Calculated properties

tetragonal FeCd₂O₃Cl [#129] / hybrid DFT (HSE06) / net magnetic moment μ 0.71 μB/atom
trigonal BiSn₄Au₅ [#156] / DFT (r2SCAN) / V/N 24.5 Å³ per atom
trigonal NiSr₃As₂O₉ [#164], at the lattice parameters of Sr₃NiSb₂O₉ / r²SCAN-L / net magnetic moment μ 0.14 μB/atom
orthorhombic C₄H₁₂Si [#62] / rVV10 / V/N 9.0 Å³ per atom